Computed values

## BaHfOS2 in P4/mmm
r2SCAN shifted to the HSE06 gap results
long-wavelength refractive index: 2.43
high-frequency dielectric constant: 5.91
real part of the complex refractive index at 589 nm: 2.63
long-wavelength birefringence: 0.210
refractive-index anisotropy at 589 nm: 0.365
E_onset (direct absorption, α = 1/μm): 2.22 eV

## Pr2NiO4 in P42/ncm
r2SCAN+U shifted to the HSE06 gap results
long-wavelength refractive index: 2.13
high-frequency dielectric constant: 4.53
real part of the complex refractive index at 589 nm: 2.18
long-wavelength birefringence: 0.072
refractive-index anisotropy at 589 nm: 0.075
V_d: 32

## NaCm(SO4)2 in P-1
r2SCAN shifted to the HSE06 gap results
long-wavelength refractive index: 1.64
high-frequency dielectric constant: 2.70
real part of the complex refractive index at 589 nm: 1.66
long-wavelength birefringence: 0.035
refractive-index anisotropy at 589 nm: 0.036
V_d: 85

## Cs3Hg2F7 in I4/mmm
r2SCAN shifted to the HSE06 gap results
long-wavelength refractive index: 1.63
high-frequency dielectric constant: 2.64
real part of the complex refractive index at 589 nm: 1.65
long-wavelength birefringence: 0.003
refractive-index anisotropy at 589 nm: 0.001
V_d: 38

## CaLaMgTaO6 in Pc
r2SCAN shifted to the HSE06 gap results
long-wavelength refractive index: 1.99
high-frequency dielectric constant: 3.98
real part of the complex refractive index at 589 nm: 2.03
long-wavelength birefringence: 0.021
refractive-index anisotropy at 589 nm: 0.023
V_d: 40

## C2H7NS in Cc
r2SCAN+rVV10 shifted to the HSE06 gap results
long-wavelength refractive index: 1.71
high-frequency dielectric constant: 2.92
real part of the complex refractive index at 589 nm: 1.74
long-wavelength birefringence: 0.020
refractive-index anisotropy at 589 nm: 0.021
V_d: 37

## C6H2O2Cl4·3H2O in P-1
r2SCAN+rVV10 shifted to the HSE06 gap results
long-wavelength refractive index: 1.77
high-frequency dielectric constant: 3.14
real part of the complex refractive index at 589 nm: 1.82
long-wavelength birefringence: 0.345
refractive-index anisotropy at 589 nm: 0.387
V_d: 25

## CaPd3F9 in Cc
r2SCAN shifted to the HSE06 gap results
long-wavelength refractive index: 2.02
high-frequency dielectric constant: 4.08
real part of the complex refractive index at 589 nm: 2.55
long-wavelength birefringence: 0.274
refractive-index anisotropy at 589 nm: 0.736
E_onset (direct absorption, α = 1/μm): 2.22 eV